## RuNi$_{2}$Cu (P$\bar{6}$m2, hexagonal), neutral Ru on the Cu site, supercell of 36 atoms
r2SCAN+rVV10 results
remark: doubtful
total spin magnetic moment of the cell: 6.25 Bohr magnetons

## AuAlGeSe$_{4}$ (C2, monoclinic)
r2SCAN results
remark: doubtful
directionally averaged hole effective mass (harmonic mean): 1.343 m_e

## InGa$_{2}$PAs$_{2}$ (P3m1, trigonal), neutral In-site vacancy (site 1 of 2), supercell of 36 atoms
HSE06 results
calculated HOMO-LUMO energy gap ΔE$_{HL}$: 0.000 eV
largest on-site spin moment: 0.101 Bohr magnetons

## InSbSTe2 (Pm), sheet, 2 layers
rVV10 results
calculated bandgap: 0.15 eV

## YHOSe (100) surface (P2$_{1}$/m, monoclinic), 10.3 Å slab
r2SCAN+D3(BJ)-ATM results
electron affinity: 2.82 eV

## FePd$_{3}$Cu (Cmcm, orthorhombic)
WC results
magnetization M: 0.80 μ_B/atom

## Ti$_{2}$NAs (11$\bar{2}$0) surface (R3m, rhombohedral), 4.7 Å slab
r2SCAN+D3(BJ) results
surface energy γ: 2.18 J/m^2

## GaBP$_{2}$ (11$\bar{2}$0) surface (P3m1, trigonal), 7.0 Å slab
r2SCAN results
electron affinity: 4.15 eV

## Zr3AgZn2 (P4/mmm), neutral Zr vacancy (8-fold site), 24-atom cell
r2SCAN+SOC results
average DOS within approximately ±0.4 eV of the Fermi level: 0.842 states/eV per atom

## Cs2CuBrCl6 (I4/mmm), (100) surface, 11.2 Å film
HSE06 results
calculated smallest direct gap: 1.533 eV

## Mg$_{2}$Sc$_{2}$Co (I4/mmm, tetragonal)
HSE06 results
calculated bandgap: 0.00 eV

## FeCoSb$_{4}$ (P2/m, monoclinic)
PET-OMat-S (machine-learned potential) results
volume per atom: 20.4 Å^3/atom